formula, symmetry, method, remark, E_f [eV per atom], observed
trigonal TaW4MoC6, #156, r2SCAN-L, doubtful: it includes the strain energy of another functional's geometry, 0.32, -
hexagonal HfRuGe, #189, LDA, doubtful: it includes the strain energy of another functional's geometry, -0.79, -
orthorhombic GeTe5, #63, SevenNet-l3i5 (machine-learned potential), doubtful: it includes the strain energy of another functional's geometry, 0.11, -
orthorhombic MnCr6Al6, #71, PET-OMat-S (machine-learned potential), -, 0.05, -
cubic SbSe2, #205, mBEEF, doubtful: it includes the strain energy of another functional's geometry, 0.12, -
monoclinic GaAlBSb3, #8, SCAN, -, 0.09, -
cubic InVF6, #225, r2SCAN, -, -2.98, -
tetragonal HgMnSeTe, #115, LAK, not the ground state; doubtful: it includes the strain energy of another functional's geometry, -0.40, -
Au2GaAsSe4, I-4, HSE06, -, -0.11, -
Mn2Cu3Al, P4mm, PET-OMat-S (machine-learned potential), -, 0.00, -
orthorhombic Au2GaBSe4, #40, LDA, doubtful: it includes the strain energy of another functional's geometry, -0.04, -
monoclinic SrCuMnGe2, #5, PBEsol, not the ground state, -0.32, -
monoclinic K2PdHg2Cl8, #12, SCAN, doubtful: it includes the strain energy of another functional's geometry, -1.25, -
cubic Mn2CoPb, #216, SOGGA, -, 0.44, -
hexagonal MoZrN2, #187, MS-PBEl, -, -0.75, -
trigonal Pt4Cu5Al3, #156, SOGGA, doubtful: it includes the strain energy of another functional's geometry, -0.45, -
orthorhombic BaAg2MnS4, #23, HSE06, doubtful: it includes the strain energy of another functional's geometry, -0.74, -
Ca2TaZrO6, R3, PBEsol, -, -3.12, -
monoclinic Ca2LaNbO6, #12, HSE06, -, -3.15, -
cubic CaLaGa4, #216, PBEsol, -, -0.54, -
trigonal ordered Ga0.875Al0.125Te0.375Se0.625, #156, rev-vdW-DF2, -, -0.47, -
tetragonal CaIn2Te4, #97, r2SCAN, -, -0.80, -
SnHg3Se4, I-42m, MACE-MPA-0 (machine-learned potential), -, -0.20, -
orthorhombic PbSn2HgSe4, #65, PET-MAD-S 1.6 (machine-learned potential), -, -0.41, -
tetragonal Sc2MnCuC, #123, PET-OMat-S (machine-learned potential), not the ground state, -0.32, -
tetragonal Ta2Ir5RuSi4, #139, r2SCAN, -, -0.62, -
rhombohedral Ge4P5N3, #146, OFR2, -, 0.19, -
monoclinic CuRuBr6, #12, r2SCAN+rVV10, -, -0.58, -
rutile tin(IV) oxide, #136, rSCAN, -, -1.97, "formation enthalpy = -580.7 kJ/mol (tetragonal, 298 K)"
tetragonal LaTeF, #129, HSE06, doubtful: it includes the strain energy of another functional's geometry, -2.94, -
tetragonal La2Rh4Si4ON, #123, vdW-DF-cx, doubtful: it includes the strain energy of another functional's geometry, -1.33, -
Mg2LaSi2, P4/mmm, MS2, doubtful: it includes the strain energy of another functional's geometry, -0.47, -